vdW-DF-cx gives BTa2 (I4/mcm, no. 140) an electronic DOS in a window of about ±0.2 eV centered on the Fermi energy of 0.471 states/eV per atom.